{"compound": "SnPb2SiGe4", "space_group": "I-4", "method": "DFT (r2SCAN)", "crystal density [g cm⁻³]": 6.311, "average nearest-neighbor distance ⟨d_NN⟩ [Å]": 2.531, "lattice parameter a [Å]": 6.085, "lattice parameter c [Å]": 12.10, "avg. distance from Si to its 4 NNs [Å]": 2.426, "avg. distance from Pb to its 4 NNs [Å]": 2.735}
{"compound": "WC-type niobium nitride", "system": "O_N, 1 in 18", "method": "DFT (PBEsol)", "lattice parameter a [Å]": 2.933, "lattice parameter c [Å]": 2.861, "average distance from the dopant site to its 6 nearest neighbors [Å]": 2.236, "relative change in volume per atom [%]": 0.115}